Simulation summary

amorphous SiO2 with 4.1 OH per nm², band of the symmetric C-H stretch of CH3 bonded to N (2 modes per cell) at the reacting site before the step O-H* + (O)2Hf(NEtMe)2* → (O)3Hf(NEtMe)* + HNEtMe (earlier: Hf(NEtMe)4 binds at O-H and loses NEtMe as HNEtMe, then the grafted group loses NEtMe as HNEtMe to another O-H), 1.5 nm² cell
functional: rev-vdW-DF2
remark: one small patch, and a learned potential made the glass
bond length averaged over the stretching bonds: 1.108 Å

clean Rh(111), band of the symmetric C-H stretch of CH3 bonded to three Rh (one mode per cell) at the reacting site after the step InMe3 → InMe2* + Me*, in-plane cell area of 1.0 nm²
functional: PBEsol
remark: the product may have lower forms
bond length averaged over the stretching bonds: 1.137 Å

AlN(0001) surface with 75% of the surface Al sites terminated by OH and 25% by H2O, band of the Al-O stretch of OH bonded to Al (mixed with the bend of OH bonded to Al; motion of the slab's own bonds; the higher in wavenumber of 2 such; 2 modes per cell), in-plane cell area of 1.0 nm²
functional: r2SCAN+rVV10
remark: the slab has an unscreened polarization field
bond length averaged over the stretching bonds: 1.758 Å

OH-terminated Si(111) (one OH per surface Si atom), band of the antisymmetric C-H stretch of CH3 bonded to Si (6 modes per cell) at the reacting site after the step O-H* + SiMe3(NMe2) → O-SiMe3* + HNMe2, in-plane cell area of 1.2 nm²
functional: r2SCAN+rVV10
remark: an idealized termination; the product may have lower forms
bond length averaged over the stretching bonds: 1.094 Å
bond-parallel Cartesian force constant k_∥ between the two bonded atoms: 30.1 eV/Å²

clean Ru(0001), band of the symmetric C-H stretch of CH2 bonded to C and three Ru (one mode per cell) at the reacting site after the step ZnEt* → Zn* + Et* (earlier: ZnEt2 dissociates at its bond to Et), in-plane cell area of 1.0 nm²
functional: PBEsol
remark: the product may have lower forms
bond length averaged over the stretching bonds: 1.183 Å

β-Si3N4(0001) with surface densities of 6.0 nm⁻² for NH2 and 6.0 nm⁻² for NH, band of the N-H stretch of weakly hydrogen-bonded NH bonded to Hf and Si (one mode per cell) at the reacting site before the step N-Hf(NH2)(NEtMe)2* + NH3 → N-Hf(NH2)2(NEtMe)* + HNEtMe (earlier: Hf(NEtMe)4 binds at N-H and loses NEtMe as HNEtMe, then NH3 replaces the grafted group's NEtMe with NH2, releasing HNEtMe), in-plane cell area of 1.5 nm²
functional: PBEsol
bond length averaged over the stretching bonds: 1.025 Å

amorphous InGaZnO4 with 6.9 OH/nm², band of the O-H stretch of hydrogen-bonded OH bonded to In and Zn (one mode per cell) at the reacting site after the step O-H* + O-AlMe2* → (O)2AlMe* + CH4 (earlier: AlMe3 monomer binds at O-H and loses Me as CH4), in-plane cell area of 1.2 nm²
functional: rev-vdW-DF2
remark: one small patch, and a learned potential made the glass; the product may have lower forms
bond length averaged over the stretching bonds: 0.985 Å

p(2×2) asymmetric-dimer phase of bare Ge(100), band of the C-C stretch of CH3 bonded to C (mixed with the N-C stretch of CH3 bonded to N; the 2nd highest in wavenumber of 3 such; 2 modes per cell) at the reacting site after the step Hf(NEtMe)4 → Hf(NEtMe)3* + NEtMe*, in-plane cell area of 1.3 nm²
functional: r2SCAN+rVV10
remark: the product may have lower forms
bond length averaged over the stretching bonds: 1.521 Å
bond-parallel Cartesian force constant k_∥ between the two bonded atoms: 18.4 eV/Å²
contribution of the assigned motion to the band: 43 %

adsorbate-free monoclinic HfO2(-111), band of the Si-N stretch of N bonded to two C, Hf and Si (mixed with the symmetric Si-C stretch of CH3 bonded to Si; symmetric N-C stretch of CH3 bonded to N; one mode per cell) at the reacting site after the step SiMe2(NMe2)2 → SiMe2(NMe2)* + NMe2*, in-plane cell area of 1.3 nm²
functional: rev-vdW-DF2
remark: the product may have lower forms
bond length averaged over the stretching bonds: 1.817 Å

clean Mo(110), band of the N-C stretch of CH3 bonded to N (mixed with the N-C stretch of CH2 bonded to two Mo and N; one mode per cell) at the reacting site after the step NMe2* → MeN=CH2* + H* (earlier: NMe2 is adsorbed alone), in-plane cell area of 1.1 nm²
functional: PBEsol
remark: the product may have lower forms
bond length averaged over the stretching bonds: 1.458 Å

bare W(110), band of the C-H stretch of CH bonded to two C and two W (mixed with the C-H stretch of CH bonded to two C and W; one mode per cell) at the reacting site after the step aniline → NHPh* + H* (aniline dissociates at a bond to H), 1.1 nm² cell
functional: r2SCAN+rVV10
remark: the product may have lower forms
bond length averaged over the stretching bonds: 1.094 Å
bond-parallel Cartesian force constant k_∥ between the two bonded atoms: 29.9 eV/Å²
contribution of the assigned motion to the band: 54 %

hydroxylated α-Al2O3(0001), with 15.3 bridging OH per nm², band of the Hf-O stretch of O bonded to two Al and Hf (mixed with the Al-O stretch of O bonded to two Al and Hf; one mode per cell) at the reacting site after the step O-H* + HfCl4 → O-HfCl3* + HCl, 1.4 nm² cell
functional: PBEsol
remark: the product may have lower forms
bond length averaged over the stretching bonds: 1.979 Å

bare MgO(100), band of the Si-C stretch of CH3 bonded to Mg and Si (mixed with the symmetric Si-C stretch of CH3 bonded to Si; one mode per cell) at the reacting site after the step SiMe3(NMe2) → SiMe3* + NMe2*, 1.4 nm² cell
functional: rev-vdW-DF2
remark: the product may have lower forms
bond length averaged over the stretching bonds: 1.922 Å

clean Ir(111), band of the symmetric C-H stretch of CH3 bonded to Al (one mode per cell) at the reacting site before the step Cl* + AlMe2* → AlMe2Cl (earlier: AlMe2Cl monomer dissociates at its bond to Cl), in-plane cell area of 1.0 nm²
functional: rev-vdW-DF2
bond length averaged over the stretching bonds: 1.103 Å

hydroxylated monoclinic ZrO2(-111) (bridging OH density 4.5 nm⁻²), band of the Hf-Cl stretch of Cl bonded to Hf (one mode per cell) at the reacting site before the step O-HfCl3* + H2O → O-HfCl2(OH)* + HCl (earlier: HfCl4 binds at O-H and loses Cl as HCl), in-plane cell area of 1.3 nm²
functional: r2SCAN+rVV10
bond length averaged over the stretching bonds: 2.385 Å
bond-parallel Cartesian force constant k_∥ between the two bonded atoms: 10.6 eV/Å²

amorphous Ta2O5 with 4.7 OH/nm², band of the Ta-O stretch of OH bonded to Ta (the lower in wavenumber of 2 such; one mode per cell), in-plane cell area of 1.3 nm²
functional: PBEsol
remark: one small patch, and a learned potential made the glass
bond length averaged over the stretching bonds: 1.995 Å

4H-SiC(0001), with one OH on each top Si atom, band of the Si-O stretch of OH bonded to Si (mixed with the rock of CH3 bonded to Si; 2 modes per cell) at the reacting site after the step O-H* + SiMe3(NMe2) → O-SiMe3* + HNMe2, 1.0 nm² cell
functional: r2SCAN+rVV10
remark: an idealized termination; the product may have lower forms
bond length averaged over the stretching bonds: 1.650 Å
bond-parallel Cartesian force constant k_∥ between the two bonded atoms: 24.0 eV/Å²
contribution of the assigned motion to the band: 55 %